Computed values

WC run on Cu3VS3Se (R3m) finished: volume = 19.7 Å³ per atom
HSE06 run on Cu₈Mn (I4/mmm) (remark: not the ground state) finished: volume = 12.5 Å³ per atom
MS0 run on TiCdTeO₆ (P312) finished: volume = 12.5 Å³ per atom
HSE06 run on AgInSTe (Cc) finished: volume = 29.1 Å³ per atom